Simulation summary

formula  symmetry  functional  result
BiK4Na2P  P-6m2  HSE06  mean atomic volume 35.1 Å³/atom
Ta6Ge2P  P-62m  optB86b-vdW  average DOS within approximately ±0.2 eV of the Fermi level 0.843 states/eV per atom